We ran DFT (PBEsol) on orthorhombic Al<sub>3</sub>InPAs<sub>3</sub> (Amm2, orthorhombic) and found that its computed max. energy gap near E<sub>F</sub> is 1.296 eV and its computed E<sub>LUMO</sub> − E<sub>HOMO</sub> is 1.296 eV. We ran WC on the (100) face of orthorhombic GaAl<sub>2</sub>P<sub>3</sub> (Imm2, orthorhombic) (3.9 Å film) (remark: doubtful: it includes the strain energy of another functional's geometry) and found that its surface formation energy is 0.78 J m-2. When monoclinic HfZrSn<sub>2</sub>S<sub>4</sub>Se<sub>4</sub> (C2/m, monoclinic) is calculated with PBE+D3(BJ), the ΔH<sub>f</sub> is -0.90 eV/atom. We ran DFT (PBE) on the (11-20) face of rhombohedral Mg<sub>4</sub>CdSe<sub>5</sub> (R3m, rhombohedral) (8.5 Å film) and found that its mean nearest-neighbour distance is 2.548 Å, its distance between the top and bottom atomic planes of the slab is 7.059 Å and its shortest nearest-neighbor distance is 2.517 Å. In experiments on ZrO2 (phase not stated), the electron affinity is 2.4 eV. When the (100) surface of ZrO2 (P42/nmc) (9.0 Å film) is calculated with DFT (PBEsol), the CBM depth below vacuum is 2.12 eV. When a sheet of Sn4S5Se3 (Pm) (2 layers) is calculated with LAK (remark: doubtful), the CBM depth below vacuum is 4.98 eV. When tetragonal SnSi<sub>2</sub>Ge<sub>3</sub> (I-4m2, tetragonal) is calculated with DFT (PBE), the ΔH<sub>f</sub> is 0.07 eV/atom. We ran DFT (r2SCAN) on the (110) face of orthorhombic BaZnF<sub>4</sub> (barium zinc fluoride) (Cmc2<sub>1</sub>, orthorhombic) (8.0 Å film) and found that its CBM depth below vacuum is 1.15 eV.